DFT results

Formula	Symmetry	System	Theory	Result
monoclinic Ca₂GaGeP	#11	-	HSE06 hybrid DFT	electronic permittivity 12.8; refractive index 3.58; birefringence 0.975; reflectance below the gap 0.317; electronic polarisability 23.4 Å³ per formula unit
Ca2NiWO6	P21/c	at 300 K	r2SCAN+U	lattice thermal conductivity (a) 5.0 W/(m K); lattice thermal conductivity (b) 4.7 W/(m K); lattice thermal conductivity (c) 5.2 W/(m K)